Crystal; Space group; Case; Method; Result
calcium platinum arsenide (CaPtAs); I41md, #109; (101) surface plane, top layer a half layer of Ca, then Ca and As; r²SCAN; electron work function 3.54 eV
ZrPtZn5 intermetallic; P4/mmm, #123; (001) surface plane, top layer a half layer of Pt, then 2 Zn; r²SCAN; direction-averaged surface stress (tensile positive) 1.5 N/m
RuAl1−xHfx (x = 0.767); Pm-3m, #221; configurationally random alloy; r²SCAN; volume 16.1 Å³ per atom
tungsten oxide (WO3); P21/c, #14; (010) surface plane, top layer W, then O; r²SCAN; outward displacement of the outermost W atoms relative to the slab centre -0.88 angstrom